Q: What does HSE06 ΔSCF on r2SCAN+rVV10 geometries give for a surface Al atom (bonded to 4 O, and to N of the adsorbate; 1.7 Å below the adsorbate-free surface's top heavy atom) beside intact adsorbed Al(NMe2)3 on OH-terminated amorphous Al₂O₃ (7.2 OH nm⁻²) (0.90 nm⁻² coverage) (remark: its lab check passed, but had no case like this; one small patch, and a learned potential made the glass; the surface is metastable, as it has a lower form; its calibration, in a metal, may not carry over; at best metastable, as a reacted form is lower; a bond of the surface opens)?
A: The Al 2p3/2 BE (vs. E_vac of the adsorbate-free surface, one-point calibration to experiment) is 79.41 eV.

Q: What does HSE06 ΔSCF on r2SCAN+rVV10 geometries give for a surface Al atom (bonded to 3 N and F; 1.8 Å below the adsorbate-free surface's top heavy atom) beside reacted AlCl3 (split into AlCl2 (on Al and F) and Cl (on Al)) on AlN(0001) with 0.75 F per top-layer Al atom (1.00 nm⁻² coverage) (remark: its lab check passed, but had no case like this; the slab has an unscreened polarization field; the slab's own field lowers the top's lines by roughly 0.55 eV against the substrate's; its calibration, in a metal, may not carry over; other products may be lower)?
A: The Al 2p3/2 BE (vs. E_vac of the adsorbate-free surface, one-point calibration to experiment) is 80.99 eV.